PET-OMat-S (machine-learned potential) predicts that Va_Se⁰ (next to 1 V and 2 W) in a sheet of VMoWSe6 (relative to the pure elements, supercell of 27 atoms) has a formation energy of 2.86 eV.

rev-vdW-DF2 gives a neutral Sb vacancy (next to 4 In) in In5Al2P4Sb3 (Cm) (42-atom cell, from the pure elements) (remark: doubtful: it includes the strain energy of another functional's geometry) a formation energy of 0.93 eV.

HSE06 gives Vac_Rh⁰ in RhBa4O (No. 10) (relative to the pure elements, supercell of 24 atoms) (remark: doubtful: it includes the strain energy of another functional's geometry) a formation energy of 1.07 eV.

PBEsol gives Ag_Au⁰ (next to 8 Au and 4 Cu) in CuAg2Au5 (No. 12) (relative to the pure elements, supercell of 32 atoms) a formation energy of -0.02 eV.

WC gives a neutral La vacancy in Sr2LaMn2O7 (I4mm) (48-atom cell, from the pure elements) (remark: doubtful: it includes the strain energy of another functional's geometry) a formation energy of 7.93 eV.

WC predicts that Vac_Mo⁰ in MoTaTi2Si4 (No. 25) (relative to the pure elements, supercell of 32 atoms) (remark: doubtful: it includes the strain energy of another functional's geometry) has a formation energy of 2.18 eV.

PBEsol predicts that Si_Cu⁰ in CuBaSi (No. 198) (relative to the pure elements, supercell of 24 atoms) has a formation energy of -0.18 eV.

HSE06 predicts that Vac_Si⁰ (site 1 of 2) in Ir2CaSrSi2 (No. 99) (relative to the pure elements, supercell of 24 atoms) (remark: doubtful: it includes the strain energy of another functional's geometry) has a formation energy of 3.20 eV.

r2SCAN predicts that Sr_Ba⁰ in ordered Ba0.5Sr0.5Au2 (No. 191) (relative to the pure elements, supercell of 24 atoms) has a formation energy of 0.17 eV.

GAM predicts that Vac_Ag⁰ in GaCrAg2O4 (No. 12) (relative to the pure elements, supercell of 32 atoms) (remark: doubtful: it includes the strain energy of another functional's geometry) has a formation energy of 0.27 eV.

HSE06 gives a neutral Ga-on-Ni antisite in UNiGa5 (P4/mmm) (28-atom cell, from the pure elements) (remark: not the ground state; doubtful: it includes the strain energy of another functional's geometry) a formation energy of 1.75 eV.

HSE06 gives a neutral Al vacancy (next to 1 As and 3 P) in GaAl3P3As (Cm) (32-atom cell, from the pure elements) (remark: doubtful: it includes the strain energy of another functional's geometry) a formation energy of 6.16 eV.